Compound  Case  Theory  Angle between the adjacent O–O and O–Si bonds [degrees]
low quartz (silicon dioxide)  V_Si-F_O associate, charge 0, C1 symmetry, atom: the defect's O, with 1 O and 1 Si as neighbours  r2SCAN  106